Task: estimate the DFT-PBE result for the (100) TaVO₄ surface in No. 65 (6.6 Å slab).
Answer: DOS within ~0.2 eV of EF 0.288 states/eV per atom, spin polarisation near the Fermi level 47.96 % and max. atomic spin moment ms 1.563 Bohr magnetons

Q: What does DFT-PBEsol give for a slab cut parallel to the (10-10) plane of W₂Ta (approx. thickness: 8 Å, orientation: {211} (parent cubic basis), substitution: Nb for outermost W)?
A: The DOS within ~0.2 eV of EF is 0.967 states/eV per atom.

Task: estimate the optB86b-vdW result for the (110) B2 rhodium aluminide surface (8.5 Å slab).
Answer: DOS within ~0.2 eV of EF 0.423 states/eV per atom

Task: estimate the optB88-vdW result for the (010) surface of W3Mo2 in Fmmm (4.5 Å film).
Answer: DOS within ~0.2 eV of EF 0.924 states/eV per atom

Task: estimate the optB86b-vdW result for a sheet of PdTa2Se5 in Cmcm (2 layers).
Answer: DOS within ~0.2 eV of EF 0.185 states/eV per atom

Task: estimate the DFT-r2SCAN result for the (100) Ti₃CN₂ surface in No. 12 (4.5 Å slab).
Answer: DOS within ~0.2 eV of EF 0.398 states/eV per atom

Q: What does SCAN give for a (110) film of Au2Al (about 9 Å thick, with Hf for the outermost Al)?
A: The DOS within ~0.2 eV of EF is 0.402 states/eV per atom.

Task: estimate the WC result for the (0001) SnFe₃ surface in No. 194 (8.5 Å slab).
Answer: DOS within ~0.2 eV of EF 0.807 states/eV per atom, spin polarisation near the Fermi level -34.27 % and max. atomic spin moment ms 2.509 Bohr magnetons

Task: estimate the revPBE result for the (11-20) RhTi surface in No. 187 (10.0 Å slab).
Answer: DOS within ~0.2 eV of EF 1.270 states/eV per atom

Task: estimate the DFT-r2SCAN result for the (010) ordered Ta₀.₅Nb₀.₅P surface in No. 25 (5.0 Å slab).
Answer: DOS within ~0.2 eV of EF 0.816 states/eV per atom

Q: What does DFT (LDA) give for the (100) IrScSi₃ surface in No. 107 (8.1 Å slab)?
A: The DOS within ~0.2 eV of EF is 0.416 states/eV per atom.

Q: What does revPBE give for the (001) surface of CoP in Pnma (5.5 Å film)?
A: The DOS within ~0.2 eV of EF is 0.667 states/eV per atom.

Task: estimate the DFT-r2SCAN result for WGeSi in Cmcm.
Answer: DOS within ~0.2 eV of EF 0.124 states/eV per atom

Task: estimate the DFT-PBEsol result for Ti2Co2NiSi4 in P3m1.
Answer: DOS within ~0.2 eV of EF 0.523 states/eV per atom, G_Hill 67.42 GPa, polycrystalline Young's modulus (Hill) 178.3 GPa, C11 244.2 GPa, C12 147.8 GPa and C13 117.1 GPa

Task: estimate the DFT-r2SCAN result for the (001) fcc iridium surface (11.5 Å slab).
Answer: DOS within ~0.2 eV of EF 0.892 states/eV per atom

Q: What does DFT-PBE give for the (010) ordered Ta₀.₅Nb₀.₅ surface in No. 67 (7.0 Å slab)?
A: The DOS within ~0.2 eV of EF is 1.441 states/eV per atom.